Crystal, Symmetry, System, Theory, Remark, Result
Mn2FeGe, F-43m, "(110) surface, 6.0 Å film", r2SCAN, -, magnetic moment 2.46 μB/atom
LaZr₂Ga₂, No. 139, -, r2SCAN+SOC, doubtful: it includes the strain energy of another functional's geometry, formation energy -0.49 eV/atom
Mg2La2Sb2N, I4/mmm, "(001) surface, 8.0 Å film", r2SCAN, -, mean distance to the nearest neighbour 2.547 Å; distance between the film's outermost nuclei 4.739 Å; shortest distance between two atoms 2.290 Å
MgRuAs, No. 62, "point defect Oᵢ×, 24-atom cell", HISS, -, density of states within about 0.4 eV of the Fermi level 0.294 states/eV per atom
BaRuSbO₆, No. 149, "point defect Cuᵢ×, 27-atom cell", WC, -, net spin moment of the cell 8 μB; largest spin moment on one atom 1.543 μB
LaYNi₂Ge₄, No. 38, "(110) facet, 5.9 Å film", PBEsol, -, density of states within about 0.2 eV of the Fermi level 0.514 states/eV per atom
CsAcS₂, No. 166, "point defect As_S, 1 in 14", r2SCAN, doubtful, largest spin moment on one atom 0.629 μB
CoPtZn₂, No. 225, "(110) facet, 6.2 Å film", PBEsol, -, density of states within about 0.2 eV of the Fermi level 1.087 states/eV per atom; largest spin moment on one atom 1.252 μB
ordered Cd₀.₈₇₅Hg₀.₁₂₅S₀.₅Se₀.₅, No. 1, "point defect Vac_Cd× (site 3 of 7), 32-atom cell, from the pure elements", LDA, doubtful: it includes the strain energy of another functional's geometry, formation energy 3.82 eV
delta2-MoN, -, -, vdW-DF-cx, -, density of states within about 0.4 eV of the Fermi level 0.488 states/eV per atom
MgIr₄, No. 87, -, PET-MAD-S 1.6 (machine-learned potential), -, lowest optical phonon at the zone centre (negative if imaginary) 130.2 cm⁻¹
K2TcCl6, -, "(111) film, about 11 Å thick, with Ag for the outermost K", HSE06, -, work function 6.62 eV
Ba₂Pt₃ZnSi₄, No. 115, "point defect Bᵢ×, 30-atom cell", HSE06, -, density of states within about 0.4 eV of the Fermi level 0.348 states/eV per atom
PdAuSnSb, No. 156, "(112̄0) facet, 6.3 Å film", r2SCAN+SOC, -, density of states within about 0.2 eV of the Fermi level 0.595 states/eV per atom
Al8C3N4, R-3m, "Be substituting for Al (next to 3 C), 1 in 24", r2SCAN, -, lattice constant a 3.183 Å; lattice constant c 55.65 Å; mean distance from the doped site to its 3 nearest neighbours 1.744 Å; change in volume per atom -1.369 %
TaSnSSe₃, -, two-dimensional structure, MS2, -, density of states within about 0.4 eV of the Fermi level 0.329 states/eV per atom